| Formula | Space group | Method | Reflectance (λ = 450 nm) [%] | Reflectance (λ = 550 nm) [%] | Reflectance (λ = 633 nm) [%] | Reflectance (λ = 650 nm) [%] |
|---|---|---|---|---|---|---|
| Y₄Ga₂Te | I4̄2d, #122 | DFT-r2SCAN | 39 | 40 | 43 | 45 |
| TiCoRuGe | F-43m | DFT-r2SCAN | 55 | 49 | 42 | 43 |
| A15 Ti₃Hg | Pm3̄n, #223 | DFT-r2SCAN | 51 | 62 | 64 | 64 |
| BaLa₂Mg₉ | R3̄m, #166 | DFT-r2SCAN | 62 | 63 | 68 | 68 |
| CaAu2GaAl | I-4m2 | DFT-r2SCAN | 59 | 67 | 70 | 71 |
| CoPt2O6 | P-31m | r2SCAN+U | 27 | 19 | 19 | 19 |
| Co₂AuTe₄ | Fd3̄m, #227 | DFT-r2SCAN | 42 | 44 | 48 | 50 |
| SrPd₂In₂ | P4/nmm, #129 | DFT-r2SCAN | 49 | 71 | 73 | 74 |